Q: What does PBEsol give for Al4NPBi2 [Pm]?
A: The average volume per atom is 21.8 Å³ per atom.

Q: What does vdW-DF-cx give for Ti2Mo2N3 [I4/mmm] (remark: doubtful: it includes the strain energy of another functional's geometry)?
A: The enthalpy of formation is -1.45 eV atom⁻¹.

Task: estimate the PBEsol result for Pb6Se2S3 [C2].
Answer: enthalpy of formation -0.41 eV atom⁻¹

Task: estimate the r2SCAN result for VPbO2 [R-3m].
Answer: enthalpy of formation -1.84 eV atom⁻¹

Task: estimate the HSE06 result for Y3Sb2Se [P-3m1] (remark: doubtful: the k-mesh, or the interpolation on it, may be too coarse).
Answer: average DOS within approximately ±0.2 eV of the Fermi level 0.273 states/eV per atom

Task: estimate the HSE06 result for WCu3 [Pmm2] (in the unit cell of WAl3).
Answer: average DOS within approximately ±0.2 eV of the Fermi level 0.497 states/eV per atom and avg. Fermi velocity vF 3.781 10⁵ m/s

Q: What does PET-OMat-S (machine-learned potential) give for BeCdSi2P4 [I-4]?
A: The average volume per atom is 19.2 Å³ per atom.

Q: What does HSE06 give for Mg2TaN3 [Cmc21] (remark: doubtful: it includes the strain energy of another functional's geometry)?
A: The energy per atom referenced to the C2/c structure is 53.54 meV per atom.

Q: What does BEEF-vdW give for InSb3Se3Te3 [Pm]?
A: The calculated minimum direct band gap is 0.708 eV.

Task: estimate the r2SCAN result for In4AlPAs4 [Imm2].
Answer: hole eff. mass (directional harmonic avg.) 0.113 m₀

Q: What does r2SCAN give for BGa3P3Sb [P3m1]?
A: The average DOS within approximately ±0.2 eV of the Fermi level is 0.138 states/eV per atom.

Task: estimate the PET-OMAD-S (machine-learned potential) result for MgLuYAl [F-43m].
Answer: bulk modulus K 57 GPa

Task: estimate the r2SCAN result for MoNb6Pd [I4/mmm].
Answer: ρ(300 K) 23.0 micro-ohm cm

Q: What does TASK give for Ga2SiSe [I-42d]?
A: The average electron effective mass is 0.21 m₀.

Task: estimate the r2SCAN result for FrKBr2 [R-3m].
Answer: unit-cell edge length a 4.923 angstrom, lattice parameter c 24.83 angstrom, D_calc 4.033 g/cm^3, avg. NN distance rNN 3.442 angstrom and mean nearest-neighbour (NN) distance of bromine for a coordination number of 6 3.523 angstrom

Task: estimate the BLYP+D3 result for Mg2Hg2ZnSe5 [R3m].
Answer: enthalpy of formation -0.89 eV atom⁻¹